First-principles data

| Formula | Space group | System | Theory | Remark | Result |
|---|---|---|---|---|---|
| o-HfO2 | Pca2_1, #29 | defect pair of Si at the Hf position and Si at the Hf position, charge -1, spin 1/2, about C1 symmetry, nucleus: O with 1 Si at 1.67 Å and 2 Hf at 2.05 to 2.24 Å, 1.67 Å from the atom with the most spin | DD-PBE0 on HSE06 geometries | this charge is never the stable one; the electron may be partly the host's own; the sign means little, as η is near 1 | quadrupole coupling eQVzz/h of ¹⁷O 3.56 MHz |
| C | Fd-3m, #227 | Hf on a lattice site, in its lowest form at each charge | HSE06 | - | relaxation volume (charge +1, Fermi level at the valence band top) 15.5 Å³; relaxation volume (charge +1, Fermi level at the conduction band bottom) 16.4 Å³; slope of the formation energy with tensile biaxial strain in the (001) plane (charge +1, Fermi level at the valence band top, minimum over orientations) -838 meV/%; slope of the formation energy with tensile biaxial strain in the (001) plane (charge +1, Fermi level at the valence band top, maximum over orientations) -784 meV/%; slope of the formation energy with tensile strain under uniaxial stress along [110] (charge +1, Fermi level at the valence band top, minimum over orientations) -575 meV/%; slope of the formation energy with tensile strain under uniaxial stress along [110] (charge +1, Fermi level at the valence band top, maximum over orientations) -255 meV/% |
| molybdenum (110) (clean starting surface, added nitrogen coverage 10.7 nm⁻²) | - | recoil ejection of N from the surface, kick along the outward normal to the N atom, which has 3 N-Mo bonds to the surface and lies 0.33 Å below the highest atom, 0.84 nm² cell at 0 K, one trajectory after a recoil of 10.2 eV | r2SCAN molecular dynamics | - | magnetic moment within the N's atomic spheres (at 47.65 fs) 1.71 μB; magnetic moment within the N's atomic spheres (at 61.56 fs) 1.84 μB |
| wurtzite ZnO | P63mc | K on Zn's site, charge 0, spin 1/2, about Cs symmetry, nucleus: Zn with 4 O at 1.94 to 2.07 Å, 2.07 Å from the atom with the most spin | r2SCAN on HSE06 geometries | - | quadrupole coupling eQVzz/h of ⁶⁷Zn 19.4 MHz; net spin on the atom (in its Voronoi cell) 0.010 electrons |
| IrSi | Pnma | Pt on Ir's site | RPBE on r2SCAN geometries | not checked against measurements | solution energy (against bulk Pt and bulk Ir) -0.29 eV |
| IrO2 | P42/mnm | Zr migration by the vacancy mechanism, on Ir's site, paired with a vacancy of Ir | RPBE on r2SCAN geometries | not checked against measurements; a structure wasn't relaxed in its final electronic state; activation energies built on it missed their lab check | migration barrier (along [001]) 4.11 eV; upper bound on the migration barrier (in all three dimensions) 4.11 eV; top of the highest hop in which the guest moves (above the lowest guest-vacancy pair) 2.27 eV |
| O on N's site with added H near the interface of Al2O3 on GaN(0001) | - | 6.2 Å into the GaN from interface 2, the N face, (000-1), of GaN against Al2O3 | HSE06 | one site in one model; the passivant doesn't stay bonded at the defect; not checked against measurements | binding energy (positive if bound) relative to a free H atom (Fermi level at the VBM of GaN) 2.73 eV; binding energy (positive if bound) relative to a free H atom (Fermi level at mid-gap of GaN) 1.13 eV; binding energy (positive if bound) relative to a free H atom (Fermi level at the CBM of GaN) 1.43 eV |
| the reaction Ir(cod)(Cp)* + H* → Ir(cod)* + CpH* on Ir(100) | - | cod: 1,5-cyclooctadiene | harmonic transition-state theory on RPBE//rev-vdW-DF2 | the path may rise further; only an estimate, as no saddle converged | log10 of the forward rate constant in s⁻¹ (200 °C, per site at unit coverages) 8.6; log10 of the forward rate constant in s⁻¹ (300 °C, per site at unit coverages) 9.2; log10 of the forward rate constant in s⁻¹ (400 °C, per site at unit coverages) 9.7; log10 of the backward rate constant in s⁻¹ (300 °C, per site at unit coverages) -12.1 |
| a single Co adatom on monolayer WSe2 under 1.5% of biaxial tension | - | - | PBEsol | the same calculation in r2SCAN+rVV10 missed its lab check on metal adatoms; the adatom is metastable, as it's lower once it enters or rearranges the surface | adsorption energy from the free atom (negative if bound) -2.770 eV |
| amorphous In2O3 | - | O atom (bonded to 3 In; 3.16 Å from the defect) at interstitial H (charge -1; as H on metal; nearest metals In at 1.9 Å, In at 2.8 Å, In at 2.8 Å, In at 3.1 Å and In at 3.5 Å) | HSE06 on r2SCAN geometries | such values missed their lab check; a learned potential made the glass; usually not the lowest form at this charge | quadrupole coupling C_Q of ¹⁷O 5.73 MHz |
| gas-phase dissociative electron attachment e⁻ + Cu(acac)(C2Me2) → Cu(C2Me2)⁻ (as loosely held pieces) + acac | - | C2Me2: 2-butyne, acac: acetylacetonato | B2GP-PLYP-D3(BJ)//ωB97X-D3(BJ) | not checked against measurements | thermochemical threshold energy at 0 K 4.06 eV |
| one Br atom on free-standing graphene with a four-atom hole (one C and its three neighbours) whose 6 rim atoms each carry one H | - | - | rev-vdW-DF2 on r2SCAN+rVV10 geometries | barely checked against measurements | binding energy (at its deepest site, against the free atom, positive if bound) 1.50 eV; energy relative to ½ Br2 (at its deepest site) -0.26 eV; energy relative to an adatom on the pristine sheet (at its deepest site) -0.63 eV |
| MoC | P-6m2, #187 | Sn interstitial | r2SCAN | not checked against measurements; it pushes an atom of C off its site | solution energy (against bulk Sn) 11.64 eV |
| interstitially incorporated Ni in amorphous Al2SiO5 | - | charge +1, mean over cells | r2SCAN | a learned potential made the glass | Bader charge of Ni (at the transition state of migration) 0.71 e; net spin moment (at the transition state of migration) 1 μB; distance from Ni to its nearest atom (at the transition state of migration) 1.98 Å; strain energy of the glass (at the transition state of migration) 1.27 eV |
| polar Pca2₁ phase of ZrO2 with 3.12 cat.% Ba and 3.12 cat.% Mo | - | stress-free, one quasi-random Zr30BaMoO64 cell, uniform polarization reversal with the polar and spacer layers swapping roles | LDA | not checked against measurements | switching barrier 29.1 meV per formula unit; energy of the reversed state relative to the start, with the dopants left in place -0.2 meV per formula unit; spontaneous polarization (half the charge switched along c) 55.6 μC/cm² |
| hexagonal La2O3 | P-3m1, #164 | N at the O position, net spin 1 μB at charge +2 and 0 μB at charge +1 | HSE06 | one charge is never the lowest (negative U) | transition level above valence band (+2/+1) 2.06 eV; transition level below conduction band (+2/+1) 3.18 eV |
| complex of one oxygen vacancy and 2 hydrogen atoms near the interface of orthorhombic-phase Hf0.5Zr0.5O2(100) on amorphous Al2O3 | - | 0.7 Å into the amorphous Al2O3 from interface 1 | HISS | one site in one model; a metastable level in HSE06; the passivant doesn't stay bonded at the defect; the same calculation in HSE06 missed its lab check | transition level above valence band of orthorhombic Hf0.5Zr0.5O2 (+4/+3) 4.84 eV; transition level above valence band of orthorhombic Hf0.5Zr0.5O2 (+3/+2) 1.58 eV |
| reaction of SiH2I2 with HN(CH3)2 to form SiHI2N(CH3)2 and H2 in the gas phase | - | - | transition-state theory with Eckart tunneling on ωB97M-V//ωB97X-D3(BJ) | this method missed its lab check on rates | log10 of the rate constant in cm³ molecule⁻¹ s⁻¹ (100 °C, high-pressure limit) -30.2; log10 of the rate constant in cm³ molecule⁻¹ s⁻¹ (200 °C, high-pressure limit) -27.1; log10 of the rate constant in cm³ molecule⁻¹ s⁻¹ (300 °C, high-pressure limit) -25.0; log10 of the rate constant in cm³ molecule⁻¹ s⁻¹ (400 °C, high-pressure limit) -23.5 |
| an O vacancy in amorphous In-Mg oxide (In:Mg = 5:1) | - | Fermi level at the conduction band minimum, against ½O2 | HSE06 | a learned potential made the glass; not checked against measurements; some of its traps are shallow in r2SCAN, and may ionise in a larger cell | standard deviation over sites of the formation energy (charge 0) 0.40 eV |
| B3 AlAs | - | defect pair of a missing As atom and the H interstitial, charge +2, atom: Al with 1 H at 1.66 Å and 3 As at 2.46 to 2.47 Å, 1.7 Å from the defect | HSE06 ΔSCF on r2SCAN geometries | such values missed their lab check, which had only other elements; one k-point can split like atoms by about 0.3 eV | core-level Al 2p binding-energy shift (relative to the perfect crystal) 0.47 eV |
| Al(hfac) adsorbed on Rh(100) | - | hfac: hexafluoroacetylacetonate | optB88-vdW//rev-vdW-DF2 | the same calculation in rev-vdW-DF2 missed its lab check | formation energy (against Al(s), H2O(g), CH4(g), HF(g) and H2(g)) 5.33 eV |
| lone In adatom on an octahedrally coordinated (1T) PtSe2 monolayer | - | - | r2SCAN+rVV10 | may depend on the cell and k-mesh | distance to the nearest Se atom (at its lowest site) 2.99 Å; height above the clean surface's outermost atom (at its lowest site) 2.13 Å; Bader charge (at its lowest site) 0.62 e; magnitude of its Hirshfeld spin moment (at its lowest site) 0.00 μB |
| homogeneous gas reaction in which PtCl2(CO)2 oxidatively adds HF to afford PtHCl2F(CO)2 | - | - | transition-state theory with Eckart tunneling on PBE0-D3(BJ)//ωB97X-D3(BJ) | the same calculation in ωB97M-V missed its lab check on rates; a far lower saddle may exist; may be far slower at low pressure | log10 of the rate constant in cm³ molecule⁻¹ s⁻¹ (100 °C, high-pressure limit) -53.9; log10 of the rate constant in cm³ molecule⁻¹ s⁻¹ (200 °C, high-pressure limit) -45.3; log10 of the rate constant in cm³ molecule⁻¹ s⁻¹ (300 °C, high-pressure limit) -39.5; log10 of the rate constant in cm³ molecule⁻¹ s⁻¹ (400 °C, high-pressure limit) -35.5 |
| reaction of MoF6 with CH3SH to form Mo(CH3S)F5 and HF in the gas phase | - | - | ωB97M-V//ωB97X-D3(BJ) | - | Eckart tunneling factor at the highest transition state (100 °C) 1.5; Eckart tunneling factor at the highest transition state (200 °C) 1.3; Eckart tunneling factor at the highest transition state (300 °C) 1.2; Eckart tunneling factor at the highest transition state (400 °C) 1.1 |
| amorphous Ga-Zn-O with Ga:Zn = 1:1 | - | O atom (bonded to 1 Ga and 3 Zn; 2.73 Å from the defect) (the higher in coupling of 2 such) at an O vacancy (charge +2; the missing O was bonded to 2 Ga and 2 Zn; nearest metals Ga at 1.8 Å, Ga at 2.0 Å, Zn at 2.1 Å, Zn at 2.6 Å and Zn at 3.4 Å) | HSE06 on r2SCAN geometries | such values missed their lab check; a learned potential made the glass | quadrupole coupling C_Q of ¹⁷O -2.72 MHz |
| HfN | Fm-3m | Fe migration by the vacancy mechanism, on N's site, paired with a vacancy of N | r2SCAN | - | Bader charge of Fe (at the transition state) -1.55 e; magnetic moment of Fe (at the transition state) 0 μB; relaxation volume (at the transition state) 16.4 Å³; shortest Fe-N distance (at the transition state) 1.87 Å; shortest Fe-Hf distance (at the transition state) 2.31 Å |
| rupture of the boron–oxygen bond of B(OH)2–OSi(OH)3, a molecular model of borosilicate glass, through H3O⁺-mediated acid hydrolysis in water | - | 2 further explicit waters, etchant at 1 mol/L, associative path | r2SCAN-D4/SMD//B3LYP-D4 | this method missed its lab check; the change with temperature is unreliable; probably too high, as the hydronium must stay beside the bond | log10 of the Eyring rate per bond in s⁻¹ (80 °C, 1 mol/L of etchant) 2.6; log10 of the Eyring rate per bond in s⁻¹ (160 °C, 1 mol/L of etchant) 2.8 |
| the gas-phase ligand exchange WBr5 + Al(CH3)2Cl → WBr4Cl + Al(CH3)2Br | - | - | ωB97X-D3(BJ) | - | reaction entropy at 298 K and 1 bar 1.2 J/(mol K); zero-point contribution to the reaction enthalpy 0.5 kJ/mol |
| isolated HF molecule on an unsupported 1H-MoS2 monolayer containing a one-ring hole (three Mo columns and three S columns removed) | - | dissociated and chemisorbed | HSE06-D3(BJ) on r2SCAN+rVV10 geometries | one such state, which may not be the lowest | net spin moment 2 μB; size of the largest atomic moment that opposes the main one (in its PAW sphere) 0.26 μB; size of the largest atomic moment (in its PAW sphere) 1.04 μB; calculated gap between the filled and empty levels at Γ (in a periodic sheet of 72 atoms) 0.62 eV |
| otherwise clean GaAs(001)–c(4 × 4)-α | - | reaction H2(g) + Cl* → H* + HCl(g) (exchange with a surface group; the molecule's H atom bonds to the surface group's Cl atom, and the rest of the molecule stays on the surface) at a surface Ga atom, a neighbouring As bears H, the dimer is the middle one of its block, 1.28 nm² cell | rev-vdW-DF2//r2SCAN+rVV10 | not checked against measurements | activation barrier (from the adsorbed state) 1.48 eV; transition-state energy (relative to the separated reactants) 1.42 eV; reverse barrier (from the adsorbed products) 0.53 eV; overall barrier (largest rise from any state to a later one, desorption included) 1.48 eV |
| zinc-blende InP | F-43m, #216 | defect pair of C at the P position and C at the P position, charge +1, spin 1/2, about Cs symmetry, nucleus: C with 1 C at 1.26 Å and 1 In at 2.35 Å, part of the defect, 4.14 Å from the atom with the most spin | HSE06 | this charge is never the stable one | isotropic ¹³C hyperfine coupling a -4.53 MHz; axial ¹³C hyperfine coupling b (A∥ = a + 2b) 0.12 MHz; net spin on the atom (in its Voronoi cell) -0.001 electrons; net s spin on the atom (in its PAW sphere) -0.001 electrons; net p spin on the atom (in its PAW sphere) -0.001 electrons |
| pristine (101) facet of anatase TiO2 | - | F atom (bonded to Ti of the surface; F-surface Ti 1.75 Å) of reacted XeF2 (split into Xe (with no bond to the surface) and 2 × F (on Ti)), coverage 0.86 per nm² | HSE06 ΔSCF on r2SCAN+rVV10 geometries | not checked against measurements; other products may be lower | core-level F 1s binding-energy shift (relative to F bonded to Xe in gaseous XeF2) -1.50 eV |